Calculated properties

Formula & Space group & Case & Method & Remark & Result & expt. \\
\hline
hexagonal Ni$_{3}$Pd$_{3}$GeSi$_{2}$ & No. 174 & - & DFT (PBE) & - & density of states within about 0.2 eV of the Fermi level 0.249 states/eV per atom & - \\
TiCoSi & P-62m & - & DFT (PBE) & - & density of states within about 0.2 eV of the Fermi level 0.723 states/eV per atom & - \\
rhombohedral AuK$_{5}$CO & No. 160 & - & PBE+D3(BJ) & - & density of states within about 0.2 eV of the Fermi level 0.834 states/eV per atom & - \\
trigonal GaCuOTe & No. 156 & - & DFT (PBE) & - & density of states within about 0.2 eV of the Fermi level 0.490 states/eV per atom; mean Fermi velocity 4.359 10⁵ m/s & - \\
hexagonal FeCo & No. 187 & - & LAK & - & density of states within about 0.2 eV of the Fermi level 1.767 states/eV per atom; mean Fermi velocity 2.504 10⁵ m/s & - \\
trigonal Zn$_{2}$AuHf$_{3}$ & No. 164 & +3% uniaxial strain along [0001], other dimensions held & DFT (PBEsol) & - & density of states within about 0.2 eV of the Fermi level 0.924 states/eV per atom; energy relative to the unstrained cell 8.258 meV/atom; uniaxial stress, positive in tension 5.285 GPa & - \\
hexagonal In$_{3}$Co & No. 194 & - & DFT (PBE) & doubtful & density of states within about 0.2 eV of the Fermi level 0.766 states/eV per atom & - \\
B20 nickel monosilicide & - & +2% uniaxial strain along [001] & DFT (PBEsol) & - & density of states within about 0.2 eV of the Fermi level 0.348 states/eV per atom & - \\
tetragonal NbHfSr$_{2}$O$_{6}$ & No. 123 & at 9 GPa & DFT (PBEsol) & - & density of states within about 0.2 eV of the Fermi level 0.197 states/eV per atom & - \\
CuSn4 & Ccce & -2% uniaxial strain along [010] & PBE+SOC & - & density of states within about 0.2 eV of the Fermi level 0.452 states/eV per atom & - \\
rhombohedral GeCSi$_{6}$ & No. 146 & -1% biaxial strain in the (0001) plane & LAK & - & density of states within about 0.2 eV of the Fermi level 0.098 states/eV per atom & - \\
fluorite-type CoSi2 & Fm-3m & - & DFT (PBE) & - & density of states within about 0.2 eV of the Fermi level 0.351 states/eV per atom; mean Fermi velocity 7.341 10⁵ m/s; shear modulus (Hill average) 66.35 GPa; Young's modulus (Hill average) 177.1 GPa; elastic constant C11 237.9 GPa; elastic constant C12 149.4 GPa & Young's modulus = 160 GPa, C11 = 225 GPa (single crystal, 298 K, ultrasonic), C12 = 138 GPa (single crystal, 298 K, ultrasonic) \\
hexagonal hafnium diboride & - & - & DFT (r2SCAN) & - & density of states within about 0.2 eV of the Fermi level 0.095 states/eV per atom; shear modulus (Hill average) 256.3 GPa; Young's modulus (Hill average) 579.7 GPa; elastic constant C11 628.5 GPa; elastic constant C12 64.51 GPa; elastic constant C13 126.9 GPa & shear modulus = 228 GPa, Young's modulus = 500 GPa (AlB2 type) \\
trigonal RuRe & No. 156 & - & RPBE & - & density of states within about 0.2 eV of the Fermi level 0.761 states/eV per atom & - \\
Mn$_2$CoAgSb$_2$ & R3m & - & DFT (PBE) & - & density of states within about 0.2 eV of the Fermi level 0.341 states/eV per atom; spin polarisation near the Fermi level 69.90 %; largest spin moment on one atom 3.838 μB & - \\
HfTiN2 & P-6m2 & +2% uniaxial strain along [1-100] & DFT (PBEsol) & - & density of states within about 0.2 eV of the Fermi level 0.261 states/eV per atom; energy relative to the unstrained cell 5.790 meV/atom; uniaxial stress, positive in tension 9.286 GPa & - \\